Calculated properties

amorphous InGaZnO4 cooled from the melt at 270 K/ps, Zn atom (neighbours O at 1.93, 2.01 and 2.02 Å; H at 1.65 Å; nearest metal Zn at 2.98 Å; 1.65 Å from the defect) at an O vacancy holding one H (charge +1; as H on metal; the missing O was bonded to 1 In and 2 Zn; nearest metals Zn at 1.8 Å, In at 2.2 Å, Zn at 2.3 Å, In at 2.8 Å and Ga at 3.1 Å) by LAK on r²SCAN geometries (remark: such values missed their lab check; a learned potential made the glass; includes a lasting rearrangement of the glass) => QCC C_Q for Zn-67 -13.7 MHz, electric-field-gradient (EFG) asymmetry η 0.69